DFT results

NaCl-type InAs, +1% equibiaxial strain in (001); r2SCAN; density 6.753 g cm⁻³; average distance from each atom to its closest neighbor 2.832 Å; minimum distance from As to its nearest neighbors 2.832 Å; distance from arsenic to the furthest atom in its first coordination sphere 2.870 Å; strain component in the direction normal to (001) -0.334 %; vs experiment: unstrained InAs (F-43m): density = 5.67 g/cm³
NaPt$_2$S$_3$ in R$\bar{3}$m; PET-OMAD-S+D3(BJ) (machine-learned potential); Voigt–Reuss–Hill shear modulus 23.54 GPa; aggregate Young's modulus Y (VRH) 61.21 GPa; c$_{11}$ 104.2 GPa; c$_{12}$ 41.06 GPa; c$_{13}$ 24.21 GPa; c$_{33}$ 79.76 GPa
BaTaNbO$_6$ in Cm; r2SCAN+D3(BJ) (remark: doubtful: it includes the strain energy of another functional's geometry); BaTa$_2$O$_6$–BaNb$_2$O$_6$ mixing energy (C2/m endmembers as reference) -0.182 meV atom⁻¹
CrNi$_3$Zn$_2$ in P4/mmm; PBEsol (remark: without LO-TO splitting); maximum zone-center phonon frequency (no LO-TO splitting) 301 1/cm
BaSbO2Cl in Cmcm; r2SCAN+D3(BJ)-ATM; highest zone-center phonon frequency of the computed cell 598.5 1/cm
LaAgMo$_2$O$_8$ in I$\bar{4}$; HSE06; calculated VBM–CBM gap 4.0 eV
KTl3Br4 in Pm-3m; PBEsol; electron effective mass 0.29 m_e
Sc$_2$AsPSe$_8$ in P1; vdW-DF-cx; average volume per atom 25 Å3/atom